1. barite-type barium manganate: HSE06 hybrid DFT (remark: the magnetic order is undecided) net moment 0.17 μB per atom
2. Sc5As3 (Pnma, No. 62): r2SCAN meta-GGA elongation of the equilibrium shape 1.05, flatness of the equilibrium shape 1.02, share of the equilibrium shape on its main form of face 30 %, mean surface energy of the equilibrium shape 1.23 J/m², formation energy of a 5 nm particle -1.053 eV per atom, sphericity of the equilibrium shape 0.95
3. Lu2ZrO5 (Cmcm, No. 63), (100)-oriented surface: r2SCAN meta-GGA surface energy 1.03 J/m²
4. Ti5B6 (Cmmm, No. 65): r2SCAN meta-GGA elongation of the equilibrium shape 1.02, flatness of the equilibrium shape 1.31, share of the equilibrium shape on its main form of face 53 %, mean surface energy of the equilibrium shape 2.779 J/m², formation energy of a 5 nm particle -0.722 eV per atom, sphericity of the equilibrium shape 0.90